Calculated properties

Crystal  Case  Method  Remark  Binding energy of occupied level 14 counted down from the HOMO, degenerate levels counted once [eV]  Binding energy of occupied level 15 counted down from the HOMO, degenerate levels counted once [eV]  Binding energy of occupied level 16 counted down from the HOMO, degenerate levels counted once [eV]  Binding energy of occupied level 17 counted down from the HOMO, degenerate levels counted once [eV]  Binding energy of occupied level 18 counted down from the HOMO, degenerate levels counted once [eV]  Binding energy of occupied level 19 counted down from the HOMO, degenerate levels counted once [eV]
gaseous Sn(dmae)2  name: bis(2-dimethylaminoethoxo)tin  G0W0@ωB97X-D3(BJ)//ωB97X-D3(BJ)  not checked against measurements  15.1  15.8  16.6  19.0  20.8  23.3
gaseous Ga(Me-amd)  name: (N,N'-dimethylacetamidinato)gallium  G0W0@ωB97X-D3(BJ)//ωB97X-D3(BJ)  not checked against measurements  21.1  22.9  23.8  25.0  26.4  29.0